| crystal | space group | case | theory | remark | smallest-magnitude principal value of the ¹⁷⁷Hf hyperfine tensor [MHz] | ¹⁷⁷Hf A-tensor eigenvalue of intermediate magnitude [MHz] | ¹⁷⁷Hf principal hyperfine coupling constant (largest in magnitude) [MHz] |
|---|---|---|---|---|---|---|---|
| monoclinic HfO2 | P21/c | La on Hf's site, charge +1, spin 1, about C1 symmetry, nucleus: Hf with 7 O at 2.02 to 2.45 Å, 2.05 Å from the atom with the most spin | HSE06 | a lower, rearranged state exists; the isotropic part lacks core polarization | -10.7 | -11.2 | -12.5 |